DFT results

crystal & space group & system & theory & result & experimental value \\
\hline
Ga2ZnO4 spinel & - & Ga-site Sc (Sc_Ga), 1 out of 8 & r2SCAN & a 8.379 Å; average distance from the dopant site to its 6 nearest neighbors 2.086 Å; relative variation of the volume per atom 1.841 % & - \\
CdCl2-type CoCl2 & - & - & r²SCAN+rVV10 & a 3.518 Å; lattice parameter c 17.09 Å; crystallographic density D_x 3.530 g/cm3; average nearest-neighbour interatomic distance 2.426 Å; average interlayer distance d 5.697 Å & a = 3.544 Å (CdCl2 type), density 3.356 g/cm³ (given as specific gravity) \\
tetragonal CuTaTi & P4/nmm, No. 129 & - & r2SCAN & a 3.203 Å; lattice parameter c 9.048 Å; crystallographic density D_x 10.46 g/cm3; average nearest-neighbour interatomic distance 2.687 Å; minimum interatomic distance 2.595 Å & - \\
orthorhombic CsPS3 & Immm, No. 71 & - & HSE06 & a 7.321 Å; unit-cell parameter b 9.339 Å; lattice parameter c 9.661 Å; crystallographic density D_x 2.615 g/cm3; average nearest-neighbour interatomic distance 2.351 Å; mean nearest-neighbour (NN) distance of phosphorus for a coordination number of 4 2.049 Å & - \\